Relaxed structures from a DFT study of these cases:
- a 2-atom Co cluster on α-cristobalite SiO2(101) with 2.4 OSiMe3 and 2.4 OH per nm²
- a single Co adatom on α-cristobalite SiO2(101) with 2.4 OSiMe3 and 2.4 OH per nm²
- a 3-atom Co cluster on α-cristobalite SiO2(101) with 2.4 OSiMe3 and 2.4 OH per nm²
- a 4-atom Co cluster on α-cristobalite SiO2(101) with 2.4 OSiMe3 and 2.4 OH per nm²
- a 5-atom Co cluster on α-cristobalite SiO2(101) with 2.4 OSiMe3 and 2.4 OH per nm²
- a 6-atom Co cluster on α-cristobalite SiO2(101) with 2.4 OSiMe3 and 2.4 OH per nm²

They can include metastable forms and reference structures, such as a clean host or a free molecule. Learned potentials proposed many of the starting structures, and made any amorphous part.

A slab (C12Co6H48O64Si36, net moment 14 μB), relaxed in r2SCAN+rVV10 with the first 40 atoms held:
166
Lattice="12.8567 0 0 -2.0524 12.6918 0 0 0 30.6" pbc="T T F"
H 7.08 2.814 2
H 3.353 5.987 2
H -0.375 9.16 2
H 8.755 12.333 2
H 1.73 0.184 2.474
H 10.859 3.357 2.474
H 7.132 6.53 2.474
H 3.405 9.703 2.474
O 5.86 1.102 3.332
O 2.133 4.275 3.332
O 11.262 7.448 3.332
O 7.535 10.621 3.332
Si 6.589 2.542 3.355
Si 2.862 5.715 3.355
Si -0.866 8.888 3.355
Si 8.264 12.061 3.355
Si 2.254 0.294 3.843
O 9.266 0.518 3.774
Si 11.383 3.467 3.843
O 5.539 3.691 3.774
Si 7.656 6.64 3.843
O 1.812 6.864 3.774
Si 3.929 9.813 3.843
O 10.942 10.037 3.774
O 0 2.816 3.898
O 9.129 5.989 3.898
O 5.402 9.162 3.898
O 1.675 12.335 3.898
Si 5.232 0.017 4.345
O 2.383 1.84 4.29
Si 1.505 3.19 4.345
O 11.512 5.013 4.29
Si 10.634 6.363 4.345
O 7.785 8.186 4.29
Si 6.907 9.536 4.345
O 4.058 11.358 4.29
O 7.806 2.577 4.414
O 4.078 5.75 4.414
O 0.351 8.923 4.414
O 9.48 12.096 4.414
Si 9.105 1.725 4.832
Si 5.373 4.892 4.846
Si 1.648 8.069 4.84
O 10.412 2.671 4.865
O 6.681 5.842 4.867
O 2.957 9.016 4.865
Si 10.778 11.234 4.852
O -0.775 12.19 4.867
O 5.27 0.646 5.832
O 1.56 3.79 5.846
O 10.704 6.988 5.839
O 6.91 10.145 5.856
O 8.892 1.129 6.308
O 5.143 4.306 6.332
O 1.427 7.487 6.324
O 10.583 10.623 6.335
O 9.625 5.044 7.179
O 2.148 11.408 7.245
Si 4.856 0.192 7.323
O 0.556 1.872 7.319
Si 10.273 6.521 7.324
O 5.886 8.221 7.292
Si 1.161 3.369 7.355
Si 6.52 9.706 7.365
O 11.119 0.612 7.647
O 7.357 3.768 7.645
Si 9.615 1.18 7.744
O 3.632 6.929 7.659
O -0.086 10.093 7.748
Si 5.85 4.322 7.783
Si 2.137 7.524 7.771
Si -1.601 10.644 7.808
O 3.752 1.207 7.919
O 0.058 4.402 7.907
O 9.152 7.532 7.902
O 5.427 10.699 8.033
Si 8.841 4.073 8.21
O 6.153 0.241 8.277
Si 12.581 0.88 8.283
O 9.643 2.681 8.346
O 2.446 3.443 8.33
O 11.524 6.545 8.344
Si 5.093 7.216 8.282
O 7.815 9.744 8.328
Si 1.403 10.419 8.293
O 5.914 5.826 8.393
O 2.228 9.029 8.368
O -1.559 12.154 8.388
O 8.773 0.223 8.717
O 5.021 3.377 8.789
O 1.278 6.611 8.771
O 10.39 9.705 8.797
Si 3.654 2.514 8.87
Si -0.051 5.697 8.863
Si 9.033 8.828 8.866
Si 5.343 12.088 8.868
O 12.506 1.602 9.729
O 8.787 4.746 9.686
H 8.222 5.518 9.801
O 5.01 7.811 9.792
O 1.412 11.045 9.79
H 4.512 8.623 9.923
H 1.128 11.956 9.911
H 7.472 2.303 10.324
H 11.98 1.218 10.435
O 3.396 2.01 10.374
O -0.186 5.262 10.401
O 8.772 8.336 10.37
O 5.161 11.864 10.451
H 11.129 8.06 10.824
H 0.031 8.162 10.889
H 5.915 1.883 11.028
H 6.273 9.777 11.023
H 9.841 1.241 11.103
H 3.288 5.029 11.1
C 6.987 1.916 11.223
H 6.532 6.279 11.211
C -0.859 7.826 11.434
H 7.997 12.191 11.378
H 0.69 3.169 11.531
H 10.118 4.788 11.454
H 4.855 4.371 11.574
Si 7.668 0.241 11.659
C 9.54 0.398 11.733
C 3.795 4.404 11.841
Si -0.658 6.013 11.802
Si 7.995 8.179 11.824
Si 3.11 2.672 11.88
H 7.173 2.639 12.024
H 8.025 5.68 11.985
C 7.276 6.474 11.988
C 6.686 9.479 11.984
H 0.97 1.529 12.121
C 1.286 2.571 12.221
C 10.744 4.985 12.327
H -0.911 8.412 12.354
H 1.702 6.073 12.523
H 7.098 10.371 12.457
H 5.86 9.125 12.606
H 11.122 4.021 12.685
H 9.873 0.606 12.754
H 3.717 4.896 12.814
H 6.755 6.41 12.95
H 3.748 0.578 13.026
H 10.12 5.402 13.123
C 0.754 5.946 13.057
H 9.75 9.429 13.11
H 3.868 12.016 13.141
C 3.973 1.639 13.162
H 5.055 1.758 13.152
H 1.068 2.876 13.247
C 9.216 8.483 13.212
H 9.966 7.676 13.27
C 4.918 12.292 13.257
H 0.848 5.017 13.63
H 5.456 11.418 13.624
H 0.791 6.842 13.736
H 7.028 0.374 14.028
H 8.626 8.521 14.14
H 3.616 1.921 14.156
Co -0.649 6.429 14.869
Co 10.123 7.211 15.311
Co 10.443 4.926 15.602
Co 8.669 3.485 15.829
Co 8.354 5.792 15.933
Co -0.864 8.377 15.996

A slab (C12Co6H48O64Si36, net moment 14 μB), relaxed in r2SCAN+rVV10 with the first 40 atoms held:
166
Lattice="12.8567 0 0 -2.0524 12.6918 0 0 0 30.6" pbc="T T F"
H 7.08 2.814 2
H 3.353 5.987 2
H -0.375 9.16 2
H 8.755 12.333 2
H 1.73 0.184 2.474
H 10.859 3.357 2.474
H 7.132 6.53 2.474
H 3.405 9.703 2.474
O 5.86 1.102 3.332
O 2.133 4.275 3.332
O 11.262 7.448 3.332
O 7.535 10.621 3.332
Si 6.589 2.542 3.355
Si 2.862 5.715 3.355
Si -0.866 8.888 3.355
Si 8.264 12.061 3.355
Si 2.254 0.294 3.843
O 9.266 0.518 3.774
Si 11.383 3.467 3.843
O 5.539 3.691 3.774
Si 7.656 6.64 3.843
O 1.812 6.864 3.774
Si 3.929 9.813 3.843
O 10.942 10.037 3.774
O 0 2.816 3.898
O 9.129 5.989 3.898
O 5.402 9.162 3.898
O 1.675 12.335 3.898
Si 5.232 0.017 4.345
O 2.383 1.84 4.29
Si 1.505 3.19 4.345
O 11.512 5.013 4.29
Si 10.634 6.363 4.345
O 7.785 8.186 4.29
Si 6.907 9.536 4.345
O 4.058 11.358 4.29
O 7.806 2.577 4.414
O 4.078 5.75 4.414
O 0.351 8.923 4.414
O 9.48 12.096 4.414
Si 9.108 1.729 4.828
Si 5.373 4.891 4.849
Si 1.647 8.063 4.845
Si 10.773 11.236 4.849
O 10.415 2.673 4.864
O 6.681 5.841 4.865
O 2.953 9.018 4.868
O -0.77 12.18 4.867
O 1.57 3.817 5.832
O 10.716 6.985 5.832
O 5.318 0.603 5.854
O 6.879 10.129 5.87
O 8.9 1.15 6.307
O 5.152 4.284 6.327
O 1.424 7.465 6.325
O 10.509 10.663 6.335
O 9.477 5.094 7.137
O 0.456 1.865 7.167
O 2.062 11.407 7.206
Si 4.807 0.178 7.323
Si 1.089 3.351 7.298
Si 10.198 6.535 7.292
O 5.761 8.26 7.307
Si 6.449 9.718 7.385
O -0.195 10.1 7.701
O 11.059 0.624 7.751
O 3.695 1.239 7.809
Si 9.571 1.239 7.765
O 7.298 3.735 7.777
Si 5.798 4.334 7.808
O -0.046 4.362 7.835
O 3.553 6.921 7.802
Si 2.05 7.49 7.813
O 9.117 7.613 7.803
Si -1.695 10.692 7.812
O 5.398 10.761 8.059
Si 8.798 4.119 8.242
Si 1.294 10.406 8.21
Si 12.562 0.93 8.262
O 9.656 2.752 8.334
O 2.317 3.394 8.342
Si 5.042 7.24 8.349
O 5.992 0.173 8.422
O 5.882 5.851 8.354
O 11.413 6.496 8.352
O 2.085 9.017 8.375
O 7.728 9.737 8.374
O -1.585 12.201 8.393
O 8.627 0.355 8.703
Si 3.572 2.495 8.825
O 4.904 3.412 8.788
Si -0.167 5.628 8.839
O 1.148 6.566 8.769
O 10.3 9.773 8.815
Si 8.979 8.835 8.853
Si 5.282 12.117 8.934
O -0.238 1.637 9.717
O 8.857 4.815 9.706
O 1.275 11.058 9.724
H 12.359 2.56 9.81
H 8.405 5.657 9.836
O 5.091 7.812 9.847
H 0.954 11.957 9.879
H 7.128 2.197 10.142
O 3.329 1.893 10.294
O -0.337 5.056 10.332
O 8.776 8.209 10.314
H 4.415 8.386 10.291
O 5.282 11.957 10.562
H 8.219 12.17 10.574
H 11.039 7.805 10.838
H -0.052 7.989 10.803
H 10.4 1.201 10.875
H 6.296 9.65 10.889
H 6.532 6.286 11.116
C 7.477 2.09 11.171
C 10.002 0.268 11.278
H 8.241 2.855 11.334
H 3.407 4.804 11.281
Co 2.206 10.04 11.295
C -0.899 7.623 11.393
Si 8.155 0.394 11.556
H 4.957 4.091 11.719
H 6.636 2.327 11.827
H 0.744 3.017 11.796
Si -0.612 5.833 11.798
Si 8.014 8.163 11.794
C 6.837 9.595 11.837
Si 3.153 2.416 11.864
H 9.939 4.949 11.909
C 3.896 4.115 11.977
C 7.149 6.529 11.982
Co 4.382 10.286 12.003
H 7.378 10.526 12.003
H 0.99 1.298 12.091
H 10.527 0.074 12.217
H 7.844 5.709 12.176
H 4.961 0.825 12.341
C 1.363 2.297 12.33
H -0.917 8.233 12.3
H 1.766 6.117 12.409
Co 3.174 8.37 12.485
C 10.814 4.921 12.559
H 11.093 3.871 12.693
H 6.131 9.429 12.677
H 6.468 6.592 12.838
C 4.085 1.169 12.906
C 0.872 5.724 12.905
H 3.799 4.543 12.978
H 9.83 9.311 13.036
H 3.379 0.33 13.089
Co 2.561 11.428 13.087
C 9.231 8.408 13.175
H 1.088 4.721 13.267
H 9.91 7.567 13.303
C 7.864 0.071 13.366
H 1.234 2.458 13.404
Co 1.37 9.541 13.421
H 10.543 5.313 13.542
H 6.841 0.246 13.7
H 6.105 11.77 13.712
H 0.702 6.367 13.774
H 8.509 0.794 13.883
H 4.415 1.564 13.869
H 8.668 8.524 14.107
Co 3.527 9.735 14.21

A slab (C12Co6H48O64Si36, net moment 10 μB), relaxed in r2SCAN+rVV10 with the first 40 atoms held:
166
Lattice="12.8567 0 0 -2.0524 12.6918 0 0 0 30.6" pbc="T T F"
H 7.08 2.814 2
H 3.353 5.987 2
H -0.375 9.16 2
H 8.755 12.333 2
H 1.73 0.184 2.474
H 10.859 3.357 2.474
H 7.132 6.53 2.474
H 3.405 9.703 2.474
O 5.86 1.102 3.332
O 2.133 4.275 3.332
O 11.262 7.448 3.332
O 7.535 10.621 3.332
Si 6.589 2.542 3.355
Si 2.862 5.715 3.355
Si -0.866 8.888 3.355
Si 8.264 12.061 3.355
Si 2.254 0.294 3.843
O 9.266 0.518 3.774
Si 11.383 3.467 3.843
O 5.539 3.691 3.774
Si 7.656 6.64 3.843
O 1.812 6.864 3.774
Si 3.929 9.813 3.843
O 10.942 10.037 3.774
O 0 2.816 3.898
O 9.129 5.989 3.898
O 5.402 9.162 3.898
O 1.675 12.335 3.898
Si 5.232 0.017 4.345
O 2.383 1.84 4.29
Si 1.505 3.19 4.345
O 11.512 5.013 4.29
Si 10.634 6.363 4.345
O 7.785 8.186 4.29
Si 6.907 9.536 4.345
O 4.058 11.358 4.29
O 7.806 2.577 4.414
O 4.078 5.75 4.414
O 0.351 8.923 4.414
O 9.48 12.096 4.414
Si 9.102 1.721 4.837
Si 1.649 8.067 4.835
O 10.408 2.671 4.867
Si 5.376 4.891 4.852
O 6.679 5.848 4.864
O 2.954 9.02 4.867
Si 10.777 11.231 4.853
O -0.775 12.187 4.868
O 5.247 0.655 5.825
O 1.57 3.846 5.824
O 10.677 6.986 5.835
O 6.931 10.166 5.844
O 8.876 1.106 6.307
O 5.187 4.305 6.341
O 1.422 7.474 6.313
O 10.596 10.606 6.341
O 0.259 2.082 7.184
Si 4.721 0.337 7.313
Si 1.03 3.501 7.305
O 9.394 5.263 7.321
Si 10.173 6.679 7.338
O 5.746 8.364 7.297
Si 6.432 9.825 7.343
O 1.986 11.555 7.298
O 3.577 6.941 7.749
O 11.01 0.587 7.783
Si 9.538 1.246 7.77
O 3.655 1.433 7.79
Si 5.784 4.391 7.843
O -0.045 4.606 7.788
Si 2.097 7.574 7.772
O 9.167 7.862 7.79
Si -1.637 10.802 7.821
O 7.28 3.777 7.891
O -0.17 10.132 7.928
O 5.349 10.91 7.867
Si 12.505 1.008 8.221
O 9.685 2.791 8.207
O 2.236 9.12 8.249
O -1.5 12.37 8.156
O 5.977 0.366 8.325
Si 8.797 4.138 8.325
O 5.913 5.934 8.339
Si 5.054 7.298 8.302
Si 1.357 10.47 8.308
O 2.211 3.487 8.397
O 11.409 6.703 8.37
O 7.656 9.88 8.4
O 8.589 0.433 8.789
O 4.815 3.572 8.825
Si -0.162 5.835 8.835
O 1.163 6.767 8.793
Si 5.204 12.211 8.821
Si 3.496 2.622 8.899
Si 8.934 9.02 8.885
O 10.237 10.044 8.901
O 12.542 1.654 9.725
H 12.357 2.595 9.844
O 5.036 7.874 9.82
O 8.941 4.604 9.865
O 1.392 11.049 9.85
H 4.706 8.762 9.979
H 8.349 5.275 10.218
H 2.236 11.345 10.214
O -0.319 5.294 10.337
O 3.327 2.07 10.368
O 8.758 8.416 10.352
O 4.945 11.787 10.359
H 7.43 2.227 10.549
H 0.013 8.382 10.69
Co 10.573 10.891 10.835
H 6.73 6.153 10.93
H 5.739 1.894 10.96
H 11.187 7.976 11.038
Co -0.08 11.822 11.149
H 7.538 12.537 11.077
H 6.521 10.044 11.241
C 6.768 1.809 11.312
H 1.067 3.437 11.326
H 2.273 6.613 11.437
C -0.65 7.915 11.424
Co 0.389 0.59 11.504
Si 7.248 0.062 11.713
Si 2.569 1.433 11.771
Si -0.123 6.162 11.767
C 7.301 6.398 11.831
Si 8.002 8.128 11.819
H 8.057 5.635 12.032
C 9.109 0.077 12.063
C 1.095 2.66 12.092
C 6.614 9.344 12.072
Co 9.15 12.291 12.066
H 0.041 2.277 12.205
H 6.863 2.436 12.203
H 5.661 8.824 12.188
C 1.674 6.194 12.25
H -0.599 8.536 12.323
H 9.42 1.078 12.394
H 2.08 5.215 12.5
H 10.625 5.245 12.638
H 6.586 6.335 12.658
H 7.308 12.016 12.837
H 4.003 3.136 12.869
H 3.157 11.965 12.855
C 11.648 5.319 13.017
H 6.793 9.92 12.982
Co -1.79 11.441 12.96
H 4.717 1.541 13.148
C 3.777 2.086 13.094
H 1.268 3.121 13.067
H 1.803 6.844 13.121
H 10.026 7.53 13.143
C 4.229 11.979 13.083
H 11.999 4.307 13.224
C 9.235 8.277 13.192
H 9.692 9.275 13.18
H 4.548 10.95 13.256
Co 0.234 12.256 13.302
H 11.624 5.866 13.962
H 4.35 12.53 14.019
H 3.316 2.045 14.085
H 8.716 8.155 14.148
C 0.796 11.777 15.099
H 1.868 12.021 15.123
H 0.675 10.729 15.381
H 0.29 12.4 15.843

A slab (C12Co6H48O64Si36, net moment 10 μB), relaxed in r2SCAN+rVV10 with the first 40 atoms held:
166
Lattice="12.8567 0 0 -2.0524 12.6918 0 0 0 30.6" pbc="T T F"
H 7.08 2.814 2
H 3.353 5.987 2
H -0.375 9.16 2
H 8.755 12.333 2
H 1.73 0.184 2.474
H 10.859 3.357 2.474
H 7.132 6.53 2.474
H 3.405 9.703 2.474
O 5.86 1.102 3.332
O 2.133 4.275 3.332
O 11.262 7.448 3.332
O 7.535 10.621 3.332
Si 6.589 2.542 3.355
Si 2.862 5.715 3.355
Si -0.866 8.888 3.355
Si 8.264 12.061 3.355
Si 2.254 0.294 3.843
O 9.266 0.518 3.774
Si 11.383 3.467 3.843
O 5.539 3.691 3.774
Si 7.656 6.64 3.843
O 1.812 6.864 3.774
Si 3.929 9.813 3.843
O 10.942 10.037 3.774
O 0 2.816 3.898
O 9.129 5.989 3.898
O 5.402 9.162 3.898
O 1.675 12.335 3.898
Si 5.232 0.017 4.345
O 2.383 1.84 4.29
Si 1.505 3.19 4.345
O 11.512 5.013 4.29
Si 10.634 6.363 4.345
O 7.785 8.186 4.29
Si 6.907 9.536 4.345
O 4.058 11.358 4.29
O 7.806 2.577 4.414
O 4.078 5.75 4.414
O 0.351 8.923 4.414
O 9.48 12.096 4.414
Si 9.105 1.717 4.838
Si 5.375 4.893 4.847
Si 1.655 8.072 4.832
Si 10.773 11.232 4.845
O 10.402 2.682 4.869
O 6.685 5.84 4.867
O 2.957 9.023 4.863
O -0.779 12.189 4.864
O 5.304 0.666 5.83
O 1.463 3.838 5.844
O 6.988 10.169 5.826
O 10.651 6.92 5.865
O 8.915 1.079 6.299
O 5.151 4.325 6.342
O 1.489 7.483 6.318
O 10.568 10.567 6.301
O 2.014 11.51 7.138
Si 4.813 0.242 7.312
O 5.998 8.243 7.285
Si 6.549 9.762 7.32
O 0.37 2.046 7.369
Si 1.082 3.489 7.384
Si 10.241 6.644 7.4
O 9.565 5.184 7.559
O 11.107 0.524 7.719
O 7.346 3.773 7.677
O 3.719 7.021 7.707
Si 2.229 7.628 7.743
O -0.101 10.018 7.71
Si -1.57 10.692 7.744
Si 9.605 1.105 7.757
Si 5.842 4.359 7.8
O 5.37 10.747 7.805
O 3.745 1.311 7.878
O 9.186 7.761 7.873
O 0.069 4.562 8.082
O -1.383 12.246 8.118
Si 1.373 10.478 8.207
Si 12.595 0.872 8.291
O 9.677 2.647 8.269
O 2.42 3.523 8.281
Si 8.805 3.991 8.319
O 11.545 6.754 8.348
Si 5.196 7.287 8.314
O 2.305 9.158 8.257
O 7.789 9.909 8.343
O 6.041 0.181 8.361
O 5.952 5.858 8.408
O 8.663 0.234 8.721
O 4.99 3.448 8.816
O 1.345 6.766 8.767
O 10.377 9.931 8.844
Si 5.277 12.006 8.827
Si 3.61 2.596 8.854
Si -0.034 5.949 8.913
Si 9.034 9.028 8.877
O 1.354 11.135 9.688
O 12.595 1.259 9.838
O 5.161 7.904 9.814
H 0.962 12.009 9.791
O 8.652 4.236 9.947
H 5.007 8.848 9.942
O 3.26 2.141 10.346
H 8.101 4.957 10.267
O 5.179 11.448 10.329
O 8.749 8.51 10.361
O -0.184 5.89 10.542
H 8.005 11.798 10.597
H 0.321 8.814 10.668
H 7.668 1.719 10.787
Co 12.204 2.799 10.83
H 3.131 6.11 10.8
H 2.056 8.625 10.831
H 10.231 6.13 11.139
Co 11.303 0.627 11.178
Co 9.837 2.912 11.2
H 2.309 4.633 11.323
C 1.104 8.419 11.319
H 5.111 0.001 11.503
H 5.934 3.184 11.456
C 2.483 5.683 11.568
Si 0.879 6.605 11.665
C 7.766 11.941 11.676
Si 5.92 12.108 11.711
C 7.816 1.239 11.765
Si 3.78 2.067 11.926
H 4.706 4.355 11.941
Co 11.374 4.696 11.857
Si 9.12 8.202 11.935
H -1.447 9.133 11.922
C 9.648 6.398 12.044
C 5.105 3.36 12.142
H 8.774 5.747 12.113
C 4.367 0.335 12.226
H 1.074 9.001 12.243
H 8.215 11.128 12.246
H 1.475 12.326 12.199
H -0.289 3.587 12.302
H 10.229 10.379 12.307
H 7.119 1.683 12.476
H 3.019 5.723 12.519
H 6.761 7.822 12.483
C 10.491 9.331 12.475
Co 9.609 1.113 12.639
H 1.514 1.692 12.834
H 5.189 10.088 12.913
Co 11.384 2.539 12.986
H 10.221 6.236 12.966
C 7.589 8.346 12.968
C 2.354 2.346 13.087
H 9.62 2.724 13.077
H 1.976 3.367 13.112
H 7.287 9.38 13.125
C 5.201 11.155 13.148
H 4.809 0.274 13.223
H 5.505 3.353 13.16
C 0.059 6.442 13.339
H 4.177 11.449 13.372
H -0.659 7.245 13.51
H 10.705 9.214 13.541
H 10.932 1.05 13.634
H -0.424 5.474 13.561
H 7.749 7.889 13.948
H 5.804 11.291 14.049
H 2.678 2.086 14.1
H 0.841 6.547 14.098

A slab (C12Co6H48O64Si36, net moment 12 μB), relaxed in PBEsol with the first 40 atoms held:
166
Lattice="12.8567 0 0 -2.0524 12.6918 0 0 0 30.6" pbc="T T F"
H 7.08 2.814 2
H 3.353 5.987 2
H -0.375 9.16 2
H 8.755 12.333 2
H 1.73 0.184 2.474
H 10.859 3.357 2.474
H 7.132 6.53 2.474
H 3.405 9.703 2.474
O 5.86 1.102 3.332
O 2.133 4.275 3.332
O 11.262 7.448 3.332
O 7.535 10.621 3.332
Si 6.589 2.542 3.355
Si 2.862 5.715 3.355
Si -0.866 8.888 3.355
Si 8.264 12.061 3.355
Si 2.254 0.294 3.843
O 9.266 0.518 3.774
Si 11.383 3.467 3.843
O 5.539 3.691 3.774
Si 7.656 6.64 3.843
O 1.812 6.864 3.774
Si 3.929 9.813 3.843
O 10.942 10.037 3.774
O 0 2.816 3.898
O 9.129 5.989 3.898
O 5.402 9.162 3.898
O 1.675 12.335 3.898
Si 5.232 0.017 4.345
O 2.383 1.84 4.29
Si 1.505 3.19 4.345
O 11.512 5.013 4.29
Si 10.634 6.363 4.345
O 7.785 8.186 4.29
Si 6.907 9.536 4.345
O 4.058 11.358 4.29
O 7.806 2.577 4.414
O 4.078 5.75 4.414
O 0.351 8.923 4.414
O 9.48 12.096 4.414
Si 9.107 1.722 4.845
O 10.417 2.673 4.883
Si 5.377 4.891 4.86
O 6.688 5.845 4.883
Si 1.652 8.068 4.853
O 2.963 9.018 4.882
Si 10.781 11.234 4.862
O -0.769 12.193 4.883
O 5.277 0.647 5.842
O 1.546 3.787 5.859
O 10.684 6.978 5.854
O 6.921 10.149 5.861
O 8.884 1.116 6.326
O 5.156 4.311 6.359
O 1.434 7.495 6.35
O 10.583 10.624 6.352
Si 4.848 0.212 7.342
O 9.604 5.072 7.276
O 5.889 8.229 7.312
O 2.13 11.427 7.268
O 0.514 1.905 7.377
Si 1.142 3.398 7.383
Si 10.264 6.551 7.364
Si 6.518 9.722 7.376
O 11.105 0.568 7.684
O 7.358 3.759 7.725
O 3.638 6.936 7.708
Si 9.607 1.173 7.771
Si 5.85 4.337 7.827
Si 2.141 7.548 7.807
O -0.086 10.078 7.78
Si -1.594 10.667 7.829
O 3.741 1.242 7.925
O 0.047 4.45 7.935
O 9.149 7.58 7.941
O 5.407 10.726 8.013
O 6.134 0.266 8.324
Si 12.561 0.884 8.333
Si 8.846 4.065 8.299
Si 5.104 7.237 8.331
Si 1.399 10.439 8.335
O 9.678 2.679 8.365
O 2.432 3.478 8.363
O 5.93 5.844 8.443
O 11.527 6.606 8.376
O 2.251 9.057 8.409
O 7.8 9.789 8.364
O -1.517 12.183 8.401
O 8.753 0.249 8.779
O 5.006 3.408 8.848
O 1.282 6.65 8.829
O 10.383 9.765 8.847
Si 3.636 2.535 8.905
Si -0.06 5.739 8.914
Si 9.027 8.879 8.91
Si 5.326 12.09 8.897
O 12.457 1.561 9.807
O 8.813 4.648 9.82
O 5.039 7.837 9.847
O 1.403 11.069 9.836
H 1.101 11.988 9.937
H 8.207 5.387 10.002
H 4.538 8.662 9.963
H 11.824 1.199 10.446
O 3.367 2.003 10.404
O 8.773 8.416 10.433
O -0.215 5.298 10.455
O 5.134 11.788 10.474
H 7.486 2.293 10.598
H 0.045 8.204 10.73
H 11.126 8.109 10.807
H 5.86 1.79 11.118
H 6.268 9.829 11.244
H 9.786 1.105 11.318
H 6.687 6.275 11.268
C 6.92 1.81 11.41
H 3.558 4.935 11.407
C -0.808 7.915 11.37
H 0.719 3.31 11.553
H 7.915 12.033 11.568
H 10.191 4.85 11.703
Si 7.582 0.105 11.765
C 9.451 0.245 11.923
Si -0.579 6.135 11.87
Si 8.054 8.216 11.913
Si 3.073 2.556 11.963
H 5.013 4.091 11.983
H 0.811 1.63 12.131
C 3.929 4.204 12.144
H 8.207 5.712 12.074
C 7.418 6.477 12.072
C 6.689 9.441 12.182
H 7.022 2.452 12.302
C 1.239 2.637 12.251
H 1.823 6.148 12.263
H -0.786 8.571 12.259
C 10.869 5.111 12.533
H 5.87 8.968 12.748
H 7.054 10.297 12.769
H 3.431 0.286 12.899
H 11.297 4.172 12.925
H 9.749 0.429 12.968
C 0.972 6.085 12.968
H 6.864 6.381 13.022
H 9.765 9.59 13.047
H 3.776 4.627 13.149
H 3.681 11.843 13.106
C 3.768 1.304 13.154
H 4.866 1.305 13.181
H 10.12 7.771 13.203
C 9.335 8.592 13.245
H 1.039 2.96 13.286
C 4.744 12.065 13.286
H 10.319 5.583 13.362
H 1.119 5.16 13.55
H 1.227 7.009 13.602
H 5.234 11.134 13.603
H 6.853 0.086 14.125
H 3.404 1.525 14.171
H 8.778 8.596 14.218
Co -0.222 7 14.634
Co -0.121 9.214 14.834
Co 10.692 8.295 14.877
Co 11.048 6.336 16.076
Co -0.607 8.151 16.662
Co 10.091 8.114 17.027
